formula	system	method	remark	indium-115 quadrupolar coupling C_Q [MHz]
amorphous InGaZnO4 of low density (5.53 g/cm³)	In atom (bonded to 5 O at 2.07 to 2.22 Å), defect-free, quenched sample 3	LAK on r2SCAN geometries	such values missed their lab check, which had only other elements; a learned potential made the glass	-118